Calculated properties

formula & system & theory & remark & E_bind of F (isolated-atom reference, positive = stable against loss of the atom), EF at the amorphous HfO2 CBM [eV] \\
\hline
O-deficient site (V_O) with added F close to the a-HfO2/a-Al2O3 interface & 0.9 Å into the a-HfO2 from interface 1 & r²SCAN & one site in one model; not checked against measurements & 5.42 \\